* Sr4Bi2ScInO12(001) (space group P-1, #2), against: water: r2SCAN+rVV10 (remark: from the mean of two faces 1.7 eV apart; about 1.5 eV more on a face of like energy; a learned potential puts a cut that couldn't be used 0.10 J/m² lower) E_vac − E_VBM (semilocal DFT) 5.36 eV, χ (semilocal DFT) 3.27 eV